Calculated properties

Compound & Theory & Remark & Allen-Feldman thermal conductivity at 300 K [W/(m K)] & Thermal diffusivity at 300 K [mm²/s] \\
\hline
amorphous Se52Ge40Te8 & r²SCAN+rVV10 & a learned potential made the glass; this method failed its lab check; its conductivities tend to be low & 0.163 & 0.119 \\
amorphous N43Si57 (ρ = 2.510 g/cm³) & r²SCAN+rVV10 & a learned potential made the glass; this method failed its lab check; its conductivities tend to be low & 0.959 & 0.533 \\
amorphous Ta2O5-Bi2O3 (molar ratio 61:39) & r²SCAN+rVV10 & a learned potential made the glass; this method failed its lab check; its conductivities tend to be low & 0.603 & 0.277 \\
amorphous Hf0.6Zr0.4O2 & r²SCAN+rVV10 & a learned potential made the glass; this method failed its lab check; its conductivities tend to be low & 0.900 & 0.351 \\
amorphous Ta2O5-ZrO2-Y2O3-Sc2O3 (molar ratio 28.1:43.8:15.6:12.5) & r²SCAN+rVV10 & a learned potential made the glass; this method failed its lab check; its conductivities tend to be low & 0.879 & 0.361 \\
amorphous HfO2-SiO2-Nb2O5 (molar ratio 52.6:42.1:5.3) & r²SCAN+rVV10 & a learned potential made the glass; this method failed its lab check; its conductivities tend to be low & 0.665 & 0.309 \\
amorphous Se56Ge26Sb13As5 & r²SCAN+rVV10 & a learned potential made the glass; this method failed its lab check; its conductivities tend to be low & 0.157 & 0.117 \\
amorphous Al2O3-ZrO2 (molar ratio 42.9:57.1) & r²SCAN+rVV10 & a learned potential made the glass; this method failed its lab check; its conductivities tend to be low & 1.15 & 0.461 \\
amorphous Se53S35Ga12 & r²SCAN+rVV10 & a learned potential made the glass; this method failed its lab check; its conductivities tend to be low & 0.148 & 0.107 \\
amorphous Nb2O5-La2O3 (molar ratio 58:42) & r²SCAN+rVV10 & a learned potential made the glass; this method failed its lab check; its conductivities tend to be low & 0.676 & 0.316 \\
amorphous Te59Sb21Ge10Se10 & r²SCAN+rVV10 & a learned potential made the glass; this method failed its lab check; its conductivities tend to be low & 0.150 & 0.127 \\
amorphous As27Si6Te49S18 & r²SCAN+rVV10 & a learned potential made the glass; this method failed its lab check; its conductivities tend to be low & 0.134 & 0.108 \\
amorphous Ta71Ge5Te24 oxide & r²SCAN+rVV10 & a learned potential made the glass; this method failed its lab check; its conductivities tend to be low & 0.610 & 0.286 \\
amorphous Si0.87Al0.13O0.18N1.17 & r²SCAN+rVV10 & a learned potential made the glass; this method failed its lab check; its conductivities tend to be low & 1.42 & 0.676 \\
amorphous Ge43Se57 & r²SCAN+rVV10 & a learned potential made the glass; this method failed its lab check; its conductivities tend to be low & 0.184 & 0.129 \\
amorphous C0.81H0.19 (ρ = 2.206 g/cm³) & r²SCAN+rVV10 & a learned potential made the glass; this method failed its lab check; its conductivities tend to be low & 1.53 & 0.835 \\
amorphous Hf0.5La0.39Zr0.11O1.47N0.22 & r²SCAN+rVV10 & a learned potential made the glass; this method failed its lab check; its conductivities tend to be low & 0.762 & 0.331 \\
amorphous Hf0.75Si0.25O0.8N0.8 & r²SCAN+rVV10 & a learned potential made the glass; this method failed its lab check; its conductivities tend to be low & 0.722 & 0.308 \\
amorphous Te68Si21In11 & r²SCAN+rVV10 & a learned potential made the glass; this method failed its lab check; its conductivities tend to be low & 0.112 & 0.103 \\
amorphous Al0.63Si0.37O1.42N0.18 & r²SCAN+rVV10 & a learned potential made the glass; this method failed its lab check; its conductivities tend to be low & 1.25 & 0.561 \\
amorphous In2O3-SiO2-SnO2 (molar ratio 78.6:10.7:10.7) & r²SCAN+rVV10 & a learned potential made the glass; this method failed its lab check; its conductivities tend to be low & 0.760 & 0.312 \\
amorphous Ba20O60Ti20 & r²SCAN+rVV10 & a learned potential made the glass; this method failed its lab check; its conductivities tend to be low & 0.517 & 0.264 \\
amorphous Se76Ag24 & r²SCAN+rVV10 & a learned potential made the glass; this method failed its lab check; its conductivities tend to be low & 0.189 & 0.119 \\
amorphous Y2O3-HfO2 (molar ratio 86.9:13.1) & r²SCAN+rVV10 & a learned potential made the glass; this method failed its lab check; its conductivities tend to be low & 0.932 & 0.398 \\